otherwise hydrogen-terminated Si(110) surface, band of the antisymmetric deformation of SiH3 bonded to Si (2 modes per cell) at the reacting site after the step SiH3Cl(g) → SiH3* + Cl* (at two bonded surface atoms (bare Si and bare Si)), cell area 1.3 nm² by DFT (PBEsol) (remark: the product may have lower forms) => harmonic wavenumber (intensity-weighted mean) 882 cm-1